First-principles data

Within HISS + one-dimensional multiphonon theory with HSE06 coupling, Mn_B in cubic BAs (spin magnetic moments of 4 and 5 μB in charge states 0 and -1, respectively) (remark: from an extrapolated curve; other routes probably dominate; such values missed their lab check badly, and real capture can be far faster) is found to have a direct MPE hole capture cross section at 300 K (initial charge -1) of 6.4e-18 cm².
Ag_Hf in ZrHfO4 [Pc] (spin magnetic moments of 1 and 0 μB in charge states 0 and -1, respectively) was studied in HISS + one-dimensional multiphonon theory with HSE06 coupling (remark: the host also self-traps holes; from an extrapolated curve; near or past the s-wave limit, so it only shows fast capture; such values missed their lab check badly, and real capture can be far faster), where its direct MPE hole capture cross section at 300 K (initial charge -1) equals 8.5e-14 cm².
Hg_Sn in rutile SnO2 (spin magnetic moments of 1 and 2 μB in charge states +1 and 0, respectively) was studied in HISS + one-dimensional multiphonon theory with HSE06 coupling (remark: other routes probably dominate; such values missed their lab check badly, and real capture can be far faster), where its electron-capture cross section of the +1 charge state at 300 K, direct multiphonon process equals 1.7e-21 cm² and its direct MPE hole capture cross section at 300 K (initial charge 0) equals 4e-18 cm².
Within HISS + one-dimensional multiphonon theory with HSE06 coupling, Fe_i in α-Al2O3 [R-3c] (total magnetic moment 0 μB for q = +2 and 1 μB for q = +1, metastable configuration at q = +1) (remark: the spin is unsure; a lower electronic state was found; from an extrapolated curve; other routes probably dominate; depends on where the coupling is taken; such values missed their lab check badly, and real capture can be far faster) is found to have an electron-capture cross section of the +2 charge state at 300 K, direct multiphonon process of 2.8e-18 cm².